Calculated properties

When V2TiS7 (#11) is calculated with r2SCAN+rVV10, the ΔHf is -1.01 eV/atom.
We ran r2SCAN on AlNi2Ba (#12) and found that its ΔHf is -0.33 eV/atom.
When CuCa2O3 (#71) is calculated with r2SCAN+U, the ΔHf is -2.48 eV/atom.
When KSrGeNbO6 (#194) is calculated with r2SCAN, the density is 5.24 g/cc, the formation energy with respect to competing phases is 49 meV per atom and the cohesive energy (E_coh) is 5.60 eV/atom.
We ran r2SCAN+U+rVV10 on ZnSb3O5F (#9) and found that its ΔHf is -1.67 eV/atom.
We ran r2SCANh on Mn2MgSr2P2O2 (#164) and found that its electronic band gap (r2SCANh hybrid meta-GGA) is 2.02 eV and its Eg,dir − Eg (r2SCANh) is 0.00 eV.
When NbRh3 (Pm-3m) is calculated with r2SCAN, the shear modulus of elasticity is 159 GPa and the Young's modulus (Y) is 399 GPa.
We ran r2SCAN+U on MoFeO4 (#4) and found that its ΔHf is -1.83 eV/atom. Experimentally, MoFeO4 (phase not stated) has a formation enthalpy of -1075 kJ/mol, or -1.8569 eV/atom (298 K).
When alpha-Bi2O2(SeO3) (Aem2) (no spin) is calculated with r2SCAN+rVV10, the ΔHf is -1.26 eV/atom. As measured, Bi2O2(SeO3) (Aem2) has a formation enthalpy of -959.49 kJ/mol (298.15 K, determinations scatter widely, none recommended, calorimetry).
We ran r2SCAN+rVV10 on SeO (#4) and found that its mean atomic volume is 17.8 A^3/atom.
We ran HSE06 on Al2CuAgSe4 (#121) and found that its ΔHf is -0.76 eV/atom.
When BaLaNb2O7 (Imma) is calculated with r2SCAN, the ΔHf is -3.17 eV/atom.
We ran r2SCAN on rock salt VH and found that its ΔHf is -0.20 eV/atom.
When Zn2PdNb (#123) is calculated with r2SCAN, the mean atomic volume is 15.3 A^3/atom.
We ran r2SCAN on Sm16AsS15 (#47) (remark: 4f moments left out) and found that its total magnetic moment per atom is 0.00 Bohr magnetons per atom.
When spinel Zn2SiO4 is calculated with r2SCAN, the total magnetic moment per atom is 0.00 Bohr magnetons per atom.